First-principles data

TiCoCuSn (F-43m) / r2SCAN meta-GGA / CBM effective mass 0.60 m_0
Ba₃Sc₂O₇ (I4/mmm, no. 139) / r2SCAN meta-GGA / ħω_p (intraband, unscreened) 1.61 eV / lowest of the three principal unscreened plasma energies 1.28 eV / first (lowest) plasmon energy 1.36 eV / optical transparency window width ΔE above the plasmon 0.00 eV / solar absorptance at zero transmittance 75 % / daylight transmittance of a 10 nm film 95 %
Tl₂BaO₂ (R3̄m, no. 166) / r²SCAN+rVV10 / electron effective mass mn* (density of states) 0.29 m_0 / effective conduction band density of states (300 K) 3.8e+18 cm⁻³ / ΔE to next CB 2.90 eV / effective hole mass 0.75 m_0 / hole density-of-states effective mass 3.3 m_0 / Nv at 300 K 1.5e+20 cm⁻³
PdAg2Au4 (Cmmm) / r2SCAN meta-GGA / ħω_p (intraband, unscreened) 7.46 eV / lowest of the three principal unscreened plasma energies 7.02 eV / plasmonic figure of merit −ε′/ε″ at 633 nm 1.1 / solar absorptance at zero transmittance 26 % / daylight transmittance of a 10 nm film 38 % / width of the photon-energy range with hyperbolic dispersion 0.00 eV
CaCuZnSi₂ (I4̄m2, no. 119) / r2SCAN meta-GGA / shortest Si–Si bond length 2.35 angstrom / Cu–Si nearest-neighbor distance 2.45 angstrom / Zn–Si nearest-neighbor distance 2.45 angstrom / Ca–Si nearest-neighbor distance 3.10 angstrom
Sc₈CuSe₃ (Pm, no. 6) / r2SCAN meta-GGA / Sc–Cu nearest-neighbor distance 2.68 angstrom / Sc–Se nearest-neighbor distance 2.70 angstrom
Ti19O30 (P1) / HSE06 hybrid DFT / largest sphere-integrated Ti moment magnitude 0.66 μB
Li3Ag5F8 (R-3m) / r2SCAN meta-GGA / E_form -1.84 eV/atom
CuMn₅Cl₁₂ (C2/m, no. 12) / r²SCAN+U+rVV10 / electron m* (∥ b) 4.1 m_0
Y2Ni3IrGa4 (P-4m2) / r2SCAN meta-GGA / ħω_p (intraband, unscreened) 4.53 eV / lowest of the three principal unscreened plasma energies 3.68 eV / first (lowest) plasmon energy 14.36 eV / plasmonic figure of merit −ε′/ε″ at 633 nm 0.33 / solar absorptance at zero transmittance 37 % / daylight transmittance of a 10 nm film 29 %
SrLa₄Sb₅ (Immm, no. 71) / r²SCAN+rVV10 / interband part of Im ε(ω) at a photon energy of 3 eV 9.7 / interband part of Im ε(ω) at a photon energy of 5 eV 8.9
HfTiAu6 (C2/m) / r2SCAN meta-GGA / hafnium 5d density of states at the Fermi energy per eV per hafnium atom 0.84 / titanium 3d density of states at the Fermi energy per eV per titanium atom 1.33 / gold 5d density of states at the Fermi energy per eV per gold atom 0.083